crystal, space group, system, theory, result
Ag3 Cu3 In2, R-3m, -, PET-OMat-S (machine-learned potential), cell volume per atom 16.8 A^3/atom
Ga8TeSe4S3, P3m1, at 2 GPa, rev-vdW-DF2, computed Eg^dir 0.172 eV